First-principles data

thiophene adsorbed on Si(111), with one H on each top Si atom, not dissociated, surface concentration 0.87E14 cm-2 by r²SCAN+rVV10 => minimum nonbonded S(ads)···H(surf) distance 2.90 Å